{"formula": "a-InGaZnO₄ (cooling rate 270 K/ps)", "case": "Zn atom (bonded to 4 O; 3.61 Å from the defect) at an O vacancy holding one H (charge -1; as H on metal; the missing O was bonded to 1 In and 3 Zn; nearest metals In at 1.6 Å, In at 1.8 Å, Zn at 2.0 Å, Zn at 3.6 Å and In at 3.9 Å)", "xc": "r2SCAN", "remark": "such values missed their lab check; a learned potential made the glass; metals trap two of the electrons, and in HSE06 such forms are almost never as stable as charge +1; includes a lasting rearrangement of the glass", "C_Q(⁶⁷Zn) [MHz]": 41.7, "asymmetry parameter η of the electric field gradient tensor": 0.31}
{"formula": "H-terminated Si(001)-(2×1) with nonrebonded SB steps", "case": "reaction SiH3(g) + H* → SiH4(g) (abstraction by a radical) at a surface Si atom at a step's edge, 4.73 nm² supercell", "xc": "rev-vdW-DF2//r²SCAN+rVV10", "remark": "r2SCAN+rVV10 missed its lab check on barriers; a barrierless path may exist", "ETS relative to separated reactants [eV]": -0.23, "activation energy of the reverse reaction starting from the adsorbed products [eV]": 0.54}
{"formula": "wurtzite-type AlN with gallium substituted on 4.17% and lanthanum on 4.17% of the cation sites", "case": "zero pressure, one Al₄₄Ga₂La₂N₄₈ SQS", "xc": "PBEsol", "low-frequency dielectric constant for E ⊥ c, clamped cell": 9.23, "κ33 (static, fixed strain)": 10.93}
{"formula": "gallium nitride (GaN)", "case": "pair made of zinc incorporated on the gallium sublattice and a hydrogen interstitial, charge 0, C3v symmetry, local vibrational mode: the 2nd highest of 3, 2-fold degenerate", "xc": "r2SCAN", "remark": "may lie within the host's longitudinal optical band", "harmonic wavenumber [cm^-1]": 753}
{"formula": "extra Mo atom in H-free amorphous silicon oxycarbide with 9% C", "case": "for q = 0, averaged over cells with only the lowest-energy site of each counted", "xc": "HSE06 on r²SCAN geometries", "remark": "not checked against measurements; the glass is a bond-switching model", "formation energy with μ_Mo set to the energy of an isolated Mo atom [eV]": -1.87}
{"formula": "rhombohedral-stacked WSe₂ bilayer in the AbA BcB configuration", "case": "site order bottom to top, uppercase = anion, E_ext = D/ε0 along +z (up), fixed ions, ΔV = V_vac(top) − V_vac(bottom), bare E_ext drop excluded", "xc": "rev-vdW-DF2", "remark": "not checked against measurements", "potential step under an external out-of-plane electric field of -2 V/nm [mV]": -2320.2, "potential step under an external out-of-plane electric field of -1 V/nm [mV]": -1186.5, "potential step under an external out-of-plane electric field of -0.4 V/nm [mV]": -506.8, "potential step under an external out-of-plane electric field of 0 V/nm [mV]": -53.3, "potential step under an external out-of-plane electric field of 0.4 V/nm [mV]": 400.1, "potential step under an external out-of-plane electric field of 1 V/nm [mV]": 1079.9}
{"formula": "ordered Hf₀.₅Zr₀.₅O₂", "sg": "Pc, monoclinic", "case": "lanthanum incorporated on the hafnium sublattice, polar orthorhombic phase, Hf and Zr in alternate (001) planes, charge +1, spin 1, about C1 symmetry, nucleus: O with 1 O at 2.08 Å, 1 Hf at 2.11 Å, 1 Zr at 2.12 Å and 1 La at 2.32 Å, 5.25 Å from the atom with the most spin", "xc": "PBEsol on HSE06 geometries", "remark": "a lower, rearranged state exists; the defect's images may have set the spin's place", "Fermi contact hyperfine coupling a_iso of ¹⁷O [MHz]": -18.4, "b(¹⁷O) in A∥ = a + 2b [MHz]": -35.0, "e²qQ/h for ¹⁷O [MHz]": -6.71, "net unpaired spin inside the atomic Voronoi polyhedron [electrons]": 0.441}
{"formula": "gas-phase dissociative ionization e⁻ + AlMe(acac) → Al(acac)⁺ + CH3 + 2 e⁻", "case": "acac: acetylacetonato", "xc": "B2GP-PLYP-D3(BJ)//ωB97X-D3(BJ)", "remark": "not checked against measurements", "thermodynamic energy threshold E_thr at 0 K [eV]": 8.57}
{"formula": "an isolated pair of neutral Tc and Ag atoms", "case": "lowest electronic state found, spin-unrestricted", "xc": "scalar-relativistic r²SCAN", "S² expectation value at an internuclear distance of 0.35 Å": 6.08, "S² expectation value at an internuclear distance of 0.4 Å": 2.02, "S² expectation value at an internuclear distance of 0.45 Å": 6.06, "S² expectation value at an internuclear distance of 0.5 Å": 12.04, "S² expectation value at an internuclear distance of 0.6 Å": 2.16, "S² expectation value at an internuclear distance of 0.7 Å": 2.04}
{"formula": "free pair of neutral vanadium and iridium atoms", "case": "lowest-lying state found, measured from the free-atom dissociation limit", "xc": "scalar-relativistic LDA", "remark": "not checked against measurements", "E_int at R = 0.3 Å [eV]": 9832.3, "E_int at R = 0.35 Å [eV]": 6555.9, "E_int at R = 0.4 Å [eV]": 4466.8, "E_int at R = 0.45 Å [eV]": 3124.6, "E_int at R = 0.5 Å [eV]": 2246.1, "E_int at R = 0.6 Å [eV]": 1228.3}
{"formula": "bare W(110) slab", "case": "reaction Mo(PhEt)2 → C16H19Mo* + H* (by C-H scission; Mo(PhEt)2 = bis(ethylbenzene)molybdenum) at a full inhibitor layer of pyridine (bound by pyridine → C5H4N* + ½ H2; 4.7 per nm²), less one molecule per cell,, 1.48 nm² supercell, gas pressure 10 Pa", "xc": "transition-state theory on rev-vdW-DF2//r²SCAN+rVV10", "remark": "not checked against measurements; a spectator ligand has slipped on or left its metal; other bonds change too; the inhibitors move aside, over an unknown barrier; with estimated vibrations", "Arrhenius parameter Ea for the rate constant from the adsorbed state at 250 °C [eV]": 0.95, "log10 of the surface reaction rate constant relative to the adsorbed state, k in s⁻¹, T = 250 °C": 2.5, "log10 of the reverse rate constant in s⁻¹ at 250 °C": 5.7}
{"formula": "F₂ adsorbed on hydroxylated anatase TiO₂(001) with 4.7 × 10¹⁴ terminal OH per cm²", "case": "0.78 intact molecules per nm²", "xc": "HSE06-D3//r²SCAN+rVV10", "remark": "not checked against measurements; the real surface's reconstruction is left out; at best metastable, as a reacted form is lower in r2SCAN+rVV10", "adsorption energy, defined as E(adsorbate/surface) − E(surface) − E(free adsorbate) [eV]": 0.05}
{"formula": "w-GaN:B with B at 6.25% of cation sites", "case": "zero pressure, one Ga₄₅B₃N₄₈ SQS", "xc": "r²SCAN+rVV10", "remark": "not checked against measurements", "thickness-mode electromechanical coupling coefficient kt² [%]": 1.2}
{"formula": "fluorinated α-Al2O3(0001), with 15.3 bridging F per nm², after replacing 1.5 O per nm² by 2 F each", "case": "1.37 nm² cell", "xc": "r²SCAN+rVV10", "remark": "a rebuilt layer, which a real surface needn't reach; from a provisional projection", "mean ICOHP prior to modification of the retained back-bonds to F and O neighbours, for surface Al later bound to 1 newly introduced F [eV]": -4.78, "average ICOHP of intact back bonds to F and O after modification, for surface Al bonded to 1 added F [eV]": -4.99}
{"formula": "amorphous multicomponent oxide with In, Ga and Zn cations in a mole ratio of 1:1:4", "case": "Zn atom (bonded to 5 O; 2.46 Å from the defect) at interstitial H (charge -1; as H on metal; nearest metals Ga at 1.6 Å, In at 2.2 Å, Zn at 2.5 Å, In at 3.4 Å and Ga at 3.5 Å)", "xc": "r2SCAN", "remark": "such values missed their lab check; a learned potential made the glass; usually not the lowest form at this charge; includes a lasting rearrangement of the glass", "C_Q(⁶⁷Zn) [MHz]": -14.8, "asymmetry parameter η of the electric field gradient tensor": 0.69}
{"formula": "surface step CH₂CHC(CCH)CHC* + O* → CHCHC(CCH)CHC* + OH* on the (101̄5) face of ruthenium", "xc": "harmonic transition-state theory on optB88-vdW//rev-vdW-DF2", "remark": "the same calculation in rev-vdW-DF2 missed its lab check on barriers", "log10 of the forward rate constant in s⁻¹ at 200 °C, per site at unit coverages": -4.7, "log10 of the forward rate constant in s⁻¹ at 300 °C, per site at unit coverages": -1.6, "log10 of the forward rate constant in s⁻¹ at 400 °C, per site at unit coverages": 0.7, "log10 of the site-normalized backward rate constant in s⁻¹ at unit coverages, 300 °C": 1.2}
{"formula": "free pair of neutral neon and krypton atoms", "case": "putative electronic ground state", "xc": "scalar-relativistic r²SCAN", "energy of the highest occupied orbital at an internuclear distance of 1 Å [eV]": -3.69, "energy of the highest occupied orbital at an internuclear distance of 1.1 Å [eV]": -3.62, "energy of the highest occupied orbital at an internuclear distance of 1.2 Å [eV]": -3.59, "energy of the highest occupied orbital at an internuclear distance of 1.3 Å [eV]": -3.67, "energy of the highest occupied orbital at an internuclear distance of 1.4 Å [eV]": -4.00, "energy of the highest occupied orbital at an internuclear distance of 1.5 Å [eV]": -4.64}
{"formula": "reaction VOF₃(g) + e⁻ → VF₃(g) + O⁻(g)", "xc": "CCSD(T)//ωB97X-D3(BJ)", "remark": "not checked against measurements; some of this molecule's thresholds have a large triples correction", "thermodynamic energy threshold E_thr at 0 K [eV]": 4.58}
{"formula": "amorphous SiO₂ (4.1 OH/nm²)", "case": "etch step (*O)SiF3 + HF(g) + HF(g) → *OH + HF(g) + SiF4(g) (HF breaking the last Si-O back bond, with a second HF as the proton's relay; once the site has reacted with 2 HF), bonded neighbors of one Si in the initial state: F (1.57 Å), F (1.57 Å), F (1.57 Å), O (1.59 Å), lateral cell area 1.45 nm²", "xc": "ωB97M-V//r²SCAN+rVV10 with a CCSD(T) cluster correction", "remark": "not checked against measurements; one patch of a glass that a learned potential made; one site of one small amorphous model; the surface is metastable, as it has a lower form", "E_coads of both molecules before reaction (negative if bound) [eV]": -1.18, "overall reaction energy, separated reactants to separated products [eV]": -0.03, "reaction energy from the separated reactants to the adsorbed products, before desorption [eV]": -0.66, "desorption energy (E_des) of both product molecules [eV]": 0.63}
{"formula": "reaction MoH2(EtCp)2* → MoH2(EtCp)* + (EtCp)* on Mo(110)", "xc": "rev-vdW-DF2", "remark": "this method missed its lab check; it probably has a faster way to split", "energy barrier for the surface reaction from the adsorbed initial state [eV]": 0.36, "ETS relative to the gas-phase reactant [eV]": -4.41}
{"formula": "amorphous multicomponent oxide with In, Ga and Zn cations in a mole ratio of 4:1:1", "case": "O atom (bonded to 4 In; 2.92 Å from the defect) at interstitial H (charge +1; as a hydroxyl; nearest metals In at 2.7 Å, Ga at 2.7 Å, In at 2.7 Å, In at 2.8 Å and In at 2.9 Å)", "xc": "r2SCAN", "remark": "such values missed their lab check; a learned potential made the glass", "C_Q(¹⁷O) [MHz]": 1.11, "asymmetry parameter η of the electric field gradient tensor": 0.23}
{"formula": "free pair of neutral tantalum and iridium atoms", "case": "lowest-lying state found, measured from the free-atom dissociation limit", "xc": "scalar-relativistic LDA", "remark": "not checked against measurements", "E_int at R = 1 Å [eV]": 272.7}
{"formula": "complex of one oxygen vacancy and 2 fluorine atoms near the a-Al₂O₃/a-SiO₂ interface", "case": "in the amorphous Al₂O₃, 1.2 Å away from interface 1", "xc": "HSE06", "remark": "one site in one model; a nearby site is lower; a lower state of another sort isn't counted; includes a wider rearrangement of the stack; a lower structure may be missing; not checked against measurements", "ΔE of the passivation reaction with F₂ molecules as reference, EF = midgap of a-Al₂O₃ (ΔE < 0 exothermic) [eV]": -9.69, "passivation reaction energy (negative if exothermic) from 2 HF, releasing H₂, Fermi level at mid-gap of amorphous Al₂O₃ [eV]": -3.88}
{"formula": "amorphous HfO2 with 6.7 OH per nm²", "case": "reaction O-H* + HfCl4 → O-HfCl3* + HCl at a full inhibitor layer of ethanethiol (bound by EtSH + OH* → C2H5S* + H2O; 3.3 per nm²), 1.19 nm² cell, gas at 10 Pa", "xc": "transition-state theory on optB88-vdW//r²SCAN+rVV10", "remark": "not checked against measurements; from a constrained structure, not a true saddle; one patch of a glass that a learned potential made; the separated products may be too high; with estimated vibrations", "log10 of the net rate per site in s⁻¹ at 150 °C, ignoring competing reactions": 4.2, "log10 of the net rate per site in s⁻¹ at 250 °C, ignoring competing reactions": 4.1, "log10 of the net rate per site in s⁻¹ at 350 °C, ignoring competing reactions": 4.0}
{"formula": "bare C54-TiSi2(001) versus amorphous SiO2 with 4.1 OH per nm²", "case": "initial uptake of tricarbonyl(trimethylenemethane)ruthenium after the inhibitor (dimethylamino)trimethylsilane (100 Pa; a layer with a one-molecule gap in each cell wherever it stays), precursor at 10 Pa", "xc": "transition-state theory on rev-vdW-DF2//r²SCAN+rVV10 (no better than guessing on published processes)", "remark": "this method missed its lab check on sticking probabilities; first steps on ideal surfaces, not a film's selectivity; one patch of a glass that a learned potential made; the reference surface relaxed to a lower form; the slab has a lower form; this approach missed its lab check on selectivity; uptake on SiO2 is rough; uptake on TiSi2(001) is rough", "log₁₀ of the uptake-rate ratio of TiSi₂(001) to SiO₂ at 150 °C": 20.2}
{"formula": "dinickel silicide (Ni₂Si)", "sg": "Pnma, orthorhombic", "case": "boron interstitial", "xc": "r2SCAN", "point-defect relaxation volume from a 192-site supercell calculation [Å3]": 9.9, "d_min(defect–Ni) [Å]": 1.87, "Bader charge on the B point-defect atom [e]": -0.67}
{"formula": "V_O–N complex near the a-Al₂O₃/a-InGa₃Zn₂O₈ interface", "case": "in the amorphous InGa₃Zn₂O₈, 2.6 Å away from interface 1", "xc": "HISS", "remark": "one site in one model; the glass itself may hold the carrier; the same calculation in HSE06 missed its lab check", "(+1/-1) charge transition level above the a-InGa₃Zn₂O₈ VBM [eV]": 2.99}
{"formula": "SiH₃F* -> SiH₂F* + H* on IrSi(011) with Si termination, in the b < a < c setting", "xc": "harmonic transition-state theory on optB88-vdW//rev-vdW-DF2", "remark": "the same calculation in rev-vdW-DF2 missed its lab check on barriers; it probably has a faster way to split; DFT didn't follow the whole path; the saddle is mainly another motion than the bond's breaking", "decadic logarithm of the forward rate coefficient in s⁻¹ at 200 °C": 12.1, "decadic logarithm of the forward rate coefficient in s⁻¹ at 300 °C": 12.1, "decadic logarithm of the forward rate coefficient in s⁻¹ at 400 °C": 12.1, "log10 of the site-normalized backward rate constant in s⁻¹ at unit coverages, 300 °C": 1.2, "log10 of the reactive sticking coefficient at 300 °C": -0.5}
{"formula": "hydroxylated tetragonal SrTiO3(001), SrO-ended, with 3.3 OH that bridge two Sr and 3.3 lattice OH per nm²", "case": "etch step *Sr + *OH + HF(g) + H2O(g) → *Sr-F + H2O(g) + H2O(g) (HF turning OH into H2O, with H2O as the proton's relay, with its F going to Sr), 1.21 nm² supercell", "xc": "RPBE//r²SCAN+rVV10", "remark": "not checked against measurements; the surface is metastable, as it has a lower form", "E_coads of both molecules before reaction (negative if bound) [eV]": -0.85, "overall reaction energy, separated reactants to separated products [eV]": -0.82, "reaction energy from the separated reactants to the adsorbed products, before desorption [eV]": -1.47, "desorption energy (E_des) of both product molecules [eV]": 0.64}
{"formula": "the gas-phase reaction SiH2(NMe2)2 → Si(NMe2)2 + H2", "xc": "transition-state theory on PBE0-D3(BJ)", "remark": "not checked against measurements", "decadic logarithm of k∞ in s⁻¹ at a temperature of 200 °C": -18.6, "decadic logarithm of k∞ in s⁻¹ at a temperature of 300 °C": -12.9, "decadic logarithm of k∞ in s⁻¹ at a temperature of 400 °C": -9.0}
{"formula": "La-doped layered hexagonal Al₀.₇₅Sc₀.₂₅N (8.33% of cation sites, layers held flat)", "case": "epitaxial constraint: wurtzite-phase (0001), biaxial strain +2%, single quasirandom configuration, Al₃₂Sc₁₂La₄N₄₈", "xc": "r2SCAN", "remark": "not checked against measurements", "relative energy with respect to the wurtzite film [meV per formula unit]": 232.8}
{"formula": "beta-Si3N4", "sg": "P63/m", "case": "interstitial Ta, charge 0, spin 1/2, about S6 symmetry", "xc": "PBEsol on HSE06 geometries", "spin population summed over all N atoms [electrons]": 0.23, "spin population summed over all Si atoms [electrons]": 0.03, "spin population summed over all Ta atoms [electrons]": 0.73}